Task: estimate the r²SCAN result for the (10-11) surface plane of Ta2Co3Ni (R-3m, rhombohedral).
Answer: surface energy 2.8 J/m2

Q: What does r²SCAN give for the (110) surface plane of L12 Ni3Ge?
A: The surface energy is 2.1 J/m2.

Task: estimate the r2SCAN+rVV10 result for the (110) surface plane of Ni3CdZn4 (I-42m, tetragonal) (nonmagnetic calculation) (remark: perhaps lowered by a distortion).
Answer: surface energy 0.4 J/m2

Task: estimate the r²SCAN result for the (102) surface plane of Mn4Co8Si2AsP (P4/mmm, tetragonal).
Answer: surface energy 2.2 J/m2